| crystal | system | functional | remark | result |
|---|---|---|---|---|
| amorphous oxide with a metal composition of In:Ga:Zn = 5:1:3 | hydroxyl's O at an O vacancy holding two H (charge +2) | LAK ΔSCF on r²SCAN geometries | a learned potential made the glass; some sites include a lasting rearrangement of the glass | scatter (1σ) of the core-level O 1s binding-energy shift (over 6 sites) 0.30 eV |
| a-InGaZnO4 at a low density of 4.75 g/cm³ | O atom (of those within 4 Å) whose 1s level changes most at an O vacancy holding one H (charge -1; with two electrons trapped on metals) | r²SCAN ΔSCF | not checked against measurements; a learned potential made the glass; most sites may ionize in a larger cell; some sites aren't minima in HSE06; some sites include a lasting rearrangement of the glass; most sites are probably less stable than at charge +1 | scatter (1σ) of the core-level O 1s binding-energy shift (over 26 sites) 0.39 eV |
| amorphous Ga2O3 (a-Ga2O3) | hydroxyl's O at interstitial H (charge -1; with two electrons trapped on metals) | r²SCAN ΔSCF | a learned potential made the glass; some sites may ionize in a larger cell; most sites include a lasting rearrangement of the glass | scatter (1σ) of the core-level O 1s binding-energy shift (over 34 sites) 0.53 eV |
| amorphous In-Ga-Zn oxide (In:Ga:Zn = 5:1:6) | O atom (of those within 4 Å) whose 1s level changes most at an O vacancy holding one H (charge -1; with two electrons trapped on metals) | HSE06 ΔSCF on r²SCAN geometries | not checked against measurements; a learned potential made the glass; most sites may ionize in a larger cell; some sites aren't minima in HSE06; some sites include a lasting rearrangement of the glass; most sites are probably less stable than at charge +1 | scatter (1σ) of the core-level O 1s binding-energy shift (over 28 sites) 0.57 eV |
| amorphous oxide of In and Ga in the atomic ratio 1:5 | O atom (of those within 4 Å) whose 1s level changes most at an O vacancy holding one H (charge -1; with two electrons trapped on metals) | LAK ΔSCF on r²SCAN geometries | not checked against measurements; a learned potential made the glass; some sites may ionize in a larger cell; some sites aren't minima in HSE06; some sites include a lasting rearrangement of the glass; most sites are probably less stable than at charge +1 | scatter (1σ) of the core-level O 1s binding-energy shift (over 29 sites) 0.52 eV |
| amorphous In-Ga-Zn oxide (In:Ga:Zn = 3:1:1) | O atom (of those within 4 Å) whose 1s level changes most at an O vacancy holding one H (charge +1) | r²SCAN ΔSCF | not checked against measurements; a learned potential made the glass; some sites include a lasting rearrangement of the glass | scatter (1σ) of the core-level O 1s binding-energy shift (over 24 sites) 0.45 eV |
| amorphous In-Ga-Zn oxide (In:Ga:Zn = 1:2:1) | O atom (of those within 4 Å) whose 1s level changes most at an O vacancy (charge +2) | r²SCAN ΔSCF | not checked against measurements; a learned potential made the glass; some sites aren't minima in HSE06; some sites include a lasting rearrangement of the glass | scatter (1σ) of the core-level O 1s binding-energy shift (over 34 sites) 0.43 eV |
| amorphous oxide of Ga and Zn in the atomic ratio 5:1 | O atom (of those within 4 Å) whose 1s level changes most at an O vacancy holding one H (charge +1) | HSE06 ΔSCF on r²SCAN geometries | not checked against measurements; a learned potential made the glass; some sites include a lasting rearrangement of the glass | scatter (1σ) of the core-level O 1s binding-energy shift (over 24 sites) 0.59 eV |
| amorphous In-Ga-Zn oxide (In:Ga:Zn = 10:1:1) | hydroxyl's O at an O vacancy holding two H (charge +2) | r²SCAN ΔSCF | a learned potential made the glass; some sites include a lasting rearrangement of the glass | scatter (1σ) of the core-level O 1s binding-energy shift (over 7 sites) 0.25 eV |